Compound  Space group  Case  Functional  Remark  Result
amorphous In-Ga-Zn oxide (In:Ga:Zn = 4:1:1)  -  H atom (neighbours Zn at 1.73 Å (which has 3 O), In at 1.92 Å (5 O); nearest O at 2.58 and 2.60 Å) at interstitial H (charge -1; as H on metal; nearest metals Zn at 1.7 Å, In at 1.9 Å, In at 3.1 Å, Zn at 3.2 Å and In at 3.2 Å)  HSE06 on r2SCAN geometries  such values missed their lab check, which had only other elements; a learned potential made the glass; usually not the lowest form at this charge  ²H quadrupole coupling constant C_Q 0.052 MHz; asymmetry parameter η of the electric field gradient tensor 0.34
periclase (magnesium monoxide)  -  silver substituting for magnesium (Ag_Mg), charge 0, spin 1/2, about D4h symmetry, nucleus: O with 5 Mg at 2.09 to 2.13 Å and 1 Ag at 2.14 Å, 2.14 Å from the atom with the most spin, mean of 2 alike  HSE06  -  PAW-sphere p spin population of the atom 0.133 electrons
first transition state in the aqueous cleavage of the Si-Si bond of SiH2(OH)-SiH3 (a cluster model of silicon) by water (helped by NH3)  -  3 further explicit waters, etchant at 1 mol/L, associative path; at this point: Si-O forms and H transfer  ωB97M-V/SMD//B3LYP-D4  -  bond order (Wiberg) of the Si–Si linkage to the departing fragment 0.94; intrinsic atomic orbital (IAO) charge on the Si center 0.87 e; IAO charge q(Si) of the leaving atom 0.28 e; Wiberg bond index of the forming Si–O bond 0.41
4H-carborundum  #186  pair made of a silicon-on-carbon antisite defect and interstitial oxygen (Si_C–O_i), k configuration on the C sublattice, M(q = +1) = 1 μ_B, M(q = 0) = 0 μ_B  HSE06  one charge is never the lowest (negative U); from an extrapolated curve; such barriers missed their lab check, and real ones can be far lower  height of the crossing point above the initial-state minimum in the configuration coordinate diagram, hole capture at q = 0 0.13 eV